Simulation summary

r²SCAN run on TiRuIrAl in F4̄3m, #216 finished: magnetization M = 0.0 Bohr magnetons per atom
r2SCAN+rVV10 run on Li2Mg4Pd4GeSb3 in Cmm2 finished: magnetization M = 0.0 Bohr magnetons per atom
r2SCAN+rVV10 run on Tl₂ReO₃F₃ in P3m1, #156 finished: magnetization M = 0.0 Bohr magnetons per atom
r²SCAN run on La3Al4O7 in I4/mmm finished: magnetization M = 0.0 Bohr magnetons per atom
r²SCAN run on Ti₃Nb₂B₂ in Cmmm, #65 finished: magnetization M = 0.0 Bohr magnetons per atom
r²SCAN run on CdIr₂Se₄ in P3̄m1, #164 finished: magnetization M = 0.0 Bohr magnetons per atom
r2SCAN+rVV10 run on LiCu₂Bi₈Sb in P3m1, #156 finished: magnetization M = 0.0 Bohr magnetons per atom
r²SCAN run on CaY₄Ga₃ in I4/mcm, #140 finished: magnetization M = 0.1 Bohr magnetons per atom
rev-vdW-DF2 run on NF3 in P213 finished: magnetization M = 0.0 Bohr magnetons per atom
r2SCAN+rVV10 run on Cs6Ta5ReOCl2F32 in P1 finished: magnetization M = 0.0 Bohr magnetons per atom
r2SCAN+rVV10 run on NaSrCu2Sb2 in P-3m1 finished: magnetization M = 0.0 Bohr magnetons per atom
r2SCAN+rVV10 run on CaSnTe2 in C2/c finished: magnetization M = 0.0 Bohr magnetons per atom
r²SCAN run on LiAsTe₂ in R3̄, #148 finished: magnetization M = 0.0 Bohr magnetons per atom
HSE06 run on LaTa7O19 in Pm finished: magnetization M = 0.0 Bohr magnetons per atom
r²SCAN run on NH₄AlGeO₄ in I4̄, #82 finished: magnetization M = 0.0 Bohr magnetons per atom
HSE06 run on ZnAlSiN₃ in P2₁, #4 finished: magnetization M = 0.0 Bohr magnetons per atom
r²SCAN run on Ni2Be2P in P-3m1 finished: magnetization M = 0.0 Bohr magnetons per atom
r²SCAN run on Fe7Ga in I4/mmm finished: magnetization M = 2.2 Bohr magnetons per atom
r²SCAN run on BaSi₇P₁₀ in P1, #1 finished: magnetization M = 0.0 Bohr magnetons per atom
optB86b-vdW run on Sr₂As in R3̄m, #166 finished: magnetization M = 0.0 Bohr magnetons per atom
r²SCAN run on Nb₃Cu in Pm3̄n, #223 (remark: the magnetic order is undecided) finished: magnetization M = 0.1 Bohr magnetons per atom
r²SCAN run on ordered Ga₀.₅Al₀.₅Ge₀.₅Si₀.₅As in Pmn2₁, #31 finished: magnetization M = 0.0 Bohr magnetons per atom
r2SCAN+rVV10 run on NbNOF6 in R3 finished: magnetization M = 0.0 Bohr magnetons per atom
r2SCAN+rVV10 run on Mg3Ga2Sb2TeSe2 in Imm2 finished: magnetization M = 0.0 Bohr magnetons per atom